Simulation summary

- ordered PbZr$_{0.75}$Ti$_{0.25}$O$_3$ [Cm, #8], hole carriers: r2SCAN + spin-orbit coupling highest power factor over relaxation time (300 K) 13 ×10¹⁰ W/(m K² s), highest power factor over relaxation time (600 K) 34 ×10¹⁰ W/(m K² s), highest power factor over relaxation time (900 K) 50 ×10¹⁰ W/(m K² s)
- Rb2CuCl3 [Pnma], holes: HSE06 + spin-orbit coupling (remark: The holes are so heavy that they may hop rather than move in bands, which the calculation assumes) highest power factor over relaxation time (300 K) 11 ×10¹⁰ W/(m K² s), highest power factor over relaxation time (600 K) 17 ×10¹⁰ W/(m K² s), highest power factor over relaxation time (900 K) 20 ×10¹⁰ W/(m K² s)
- AuRhS2 [R-3m], electrons: HSE06 + spin-orbit coupling highest power factor over relaxation time (300 K) 17 ×10¹⁰ W/(m K² s), highest power factor over relaxation time (600 K) 49 ×10¹⁰ W/(m K² s), highest power factor over relaxation time (900 K) 96 ×10¹⁰ W/(m K² s)
- La$_2$O$_2$Se [P$\bar{3}$m1, #164], conduction-band electrons: HSE06 + spin-orbit coupling highest power factor over relaxation time (with a coefficient of at least 100 microvolt per K, 300 K) 7.6 ×10¹⁰ W/(m K² s)
- GaS [P-6m2], electrons: HSE06 + spin-orbit coupling highest power factor over relaxation time (300 K) 22 ×10¹⁰ W/(m K² s), highest power factor over relaxation time (600 K) 46 ×10¹⁰ W/(m K² s), highest power factor over relaxation time (900 K) 74 ×10¹⁰ W/(m K² s)
- ordered Mg$_{0.875}$Cd$_{0.0625}$Zn$_{0.0625}$O [Pmmm, #47], hole carriers: HSE06 + spin-orbit coupling highest power factor over relaxation time (300 K) 7.0 ×10¹⁰ W/(m K² s), highest power factor over relaxation time (600 K) 13 ×10¹⁰ W/(m K² s), highest power factor over relaxation time (900 K) 19 ×10¹⁰ W/(m K² s)
- Y(CN2)F [P21/m], holes: r2SCAN + spin-orbit coupling highest power factor over relaxation time (with a coefficient of at least 100 microvolt per K, 300 K) 9.6 ×10¹⁰ W/(m K² s)
- cubic vacancy-ordered double perovskite Rb$_2$TeI$_6$, hole carriers: HSE06 + spin-orbit coupling highest power factor over relaxation time (300 K) 15 ×10¹⁰ W/(m K² s), highest power factor over relaxation time (600 K) 25 ×10¹⁰ W/(m K² s), highest power factor over relaxation time (900 K) 29 ×10¹⁰ W/(m K² s)
- BaAlGeF [P4/nmm, #129], hole carriers: HSE06 + spin-orbit coupling highest power factor over relaxation time (300 K) 13 ×10¹⁰ W/(m K² s), highest power factor over relaxation time (600 K) 17 ×10¹⁰ W/(m K² s), highest power factor over relaxation time (900 K) 21 ×10¹⁰ W/(m K² s)
- Sr$_2$CaP$_4$ [Fdd2, #43], hole carriers: r2SCAN + spin-orbit coupling (remark: The undoped crystal's own electrons and holes change the coefficient by 10 μV/K or more up to 10¹⁸ per cm³ at 900 K, and the second set's often at heavier doping and lower temperature too. Those values hang on the gap, and on giving electrons and holes the same relaxation time. r2SCAN usually makes a gap too narrow. HSE06 gives these bands a gap of 1.50 eV) highest power factor over relaxation time (300 K) 16 ×10¹⁰ W/(m K² s), highest power factor over relaxation time (600 K) 25 ×10¹⁰ W/(m K² s), highest power factor over relaxation time (900 K) 30 ×10¹⁰ W/(m K² s)
- ordered Ba$_{0.8}$Sr$_{0.2}$F$_2$ [I4/m, #87], hole carriers: r2SCAN + spin-orbit coupling (remark: The holes are so heavy that they may hop rather than move in bands, which the calculation assumes) highest power factor over relaxation time (300 K) 9.1 ×10¹⁰ W/(m K² s), highest power factor over relaxation time (600 K) 7.3 ×10¹⁰ W/(m K² s), highest power factor over relaxation time (900 K) 6.9 ×10¹⁰ W/(m K² s)
- SrGaPO [P63mc], electrons: HSE06 + spin-orbit coupling highest power factor over relaxation time (300 K) 24 ×10¹⁰ W/(m K² s), highest power factor over relaxation time (600 K) 69 ×10¹⁰ W/(m K² s), highest power factor over relaxation time (900 K) 120 ×10¹⁰ W/(m K² s)
- SnGe$_2$O$_6$ [C2/c, #15], conduction-band electrons: HSE06 + spin-orbit coupling highest power factor over relaxation time (300 K) 2.5 ×10¹⁰ W/(m K² s), highest power factor over relaxation time (600 K) 6.8 ×10¹⁰ W/(m K² s), highest power factor over relaxation time (900 K) 12 ×10¹⁰ W/(m K² s)
- Pb3Mg3(TeO6)(PO4)2 [P321], electrons: r2SCAN + spin-orbit coupling highest power factor over relaxation time (300 K) 3.1 ×10¹⁰ W/(m K² s), highest power factor over relaxation time (600 K) 8.3 ×10¹⁰ W/(m K² s), highest power factor over relaxation time (900 K) 14 ×10¹⁰ W/(m K² s)
- CaZnAs [C2/m, #12], conduction-band electrons: HSE06 + spin-orbit coupling highest power factor over relaxation time (300 K) 17 ×10¹⁰ W/(m K² s), highest power factor over relaxation time (600 K) 46 ×10¹⁰ W/(m K² s), highest power factor over relaxation time (900 K) 78 ×10¹⁰ W/(m K² s)
- TaCoSi [Pnma], electrons: r2SCAN + spin-orbit coupling (remark: The undoped crystal's own electrons and holes change the coefficient by 10 μV/K or more up to 10²¹ per cm³ at 300 K, up to 10²¹ at 600 K and up to 10²¹ at 900 K, and the second set's often at heavier doping and lower temperature too. Those values, of which some even have their sign reversed, hang on the overlap, and on giving electrons and holes the same relaxation time. HSE06 gives these bands no gap) highest power factor over relaxation time (300 K) 1.1 ×10¹⁰ W/(m K² s), highest power factor over relaxation time (600 K) 2.3 ×10¹⁰ W/(m K² s), highest power factor over relaxation time (900 K) 2.8 ×10¹⁰ W/(m K² s)
- chalcopyrite-type ZnSnSb$_2$, conduction-band electrons: r2SCAN + spin-orbit coupling (remark: The undoped crystal's own electrons and holes change the coefficient by 10 μV/K or more up to 10¹⁹ per cm³ at 600 K and up to 10¹⁹ at 900 K, and the second set's often at heavier doping and lower temperature too. Those values hang on the gap, and on giving electrons and holes the same relaxation time. r2SCAN usually makes a gap too narrow) highest power factor over relaxation time (300 K) 11 ×10¹⁰ W/(m K² s), highest power factor over relaxation time (600 K) 39 ×10¹⁰ W/(m K² s), highest power factor over relaxation time (900 K) 72 ×10¹⁰ W/(m K² s)
- tetragonal Y$_2$Ge$_2$O$_7$, conduction-band electrons: HSE06 + spin-orbit coupling highest power factor over relaxation time (300 K) 2.8 ×10¹⁰ W/(m K² s), highest power factor over relaxation time (600 K) 7.9 ×10¹⁰ W/(m K² s), highest power factor over relaxation time (900 K) 14 ×10¹⁰ W/(m K² s)
- Sc2SeS2 [Immm], electrons: r2SCAN + spin-orbit coupling highest power factor over relaxation time (300 K) 20 ×10¹⁰ W/(m K² s), highest power factor over relaxation time (600 K) 52 ×10¹⁰ W/(m K² s), highest power factor over relaxation time (900 K) 80 ×10¹⁰ W/(m K² s)
- YBiS$_3$ [P2$_1$/m, #11], hole carriers: r2SCAN + spin-orbit coupling highest power factor over relaxation time (300 K) 4.4 ×10¹⁰ W/(m K² s), highest power factor over relaxation time (600 K) 10 ×10¹⁰ W/(m K² s), highest power factor over relaxation time (900 K) 17 ×10¹⁰ W/(m K² s)
- Dy2O2(SO4) [C2/c], electrons: HSE highest power factor over relaxation time (300 K) 5.1 ×10¹⁰ W/(m K² s), highest power factor over relaxation time (600 K) 14 ×10¹⁰ W/(m K² s), highest power factor over relaxation time (900 K) 21 ×10¹⁰ W/(m K² s)
- CaRu$_2$As$_2$ [I4/mmm, #139], conduction-band electrons: HSE06 + spin-orbit coupling highest power factor over relaxation time (300 K) 0.029 ×10¹⁰ W/(m K² s), highest power factor over relaxation time (600 K) 0.11 ×10¹⁰ W/(m K² s), highest power factor over relaxation time (900 K) 0.22 ×10¹⁰ W/(m K² s)
- ZnGaAlTeSe3 [P1], electrons: HSE06 + spin-orbit coupling highest power factor over relaxation time (with a coefficient of at least 100 microvolt per K, 300 K) 4.7 ×10¹⁰ W/(m K² s), highest power factor over relaxation time (with a coefficient of at least 100 microvolt per K, 600 K) 23 ×10¹⁰ W/(m K² s)
- Bi$_3$SbTe$_6$ [R$\bar{3}$m, #166], conduction-band electrons: HSE06 + spin-orbit coupling highest power factor over relaxation time (with a coefficient of at least 100 microvolt per K, 600 K) 11 ×10¹⁰ W/(m K² s), highest power factor over relaxation time (with a coefficient of at least 100 microvolt per K, 900 K) 14 ×10¹⁰ W/(m K² s)